1. hydroxylated rutile SnO2(110), with 4.7 terminal OH and 4.7 bridging OH per nm², etch step *Sn + *OH + HCl(g) → *Sn-Cl + H2O(g) (HCl turning OH into H2O), simulation cell with a 1.29 nm² cross-section parallel to the surface: r2SCAN+rVV10 (remark: sensitive to the slab's thickness) Sn-Cl distance in the product between the atoms that were meant to bond 4.21 Å